First-principles data

At the HSE06@PBE level, the (100) MgTaNbO6 surface (P-421m, #113) (9.5-Å-thick slab) shows an ionization potential of 9.1 eV.

According to rev-vdW-DF2, a sheet of PbSe (Cmcm) (1 layer) has a mean NN distance of 2.822 Å, a distance between the outermost atomic planes of 2.849 Å and an a of 4.377 Å.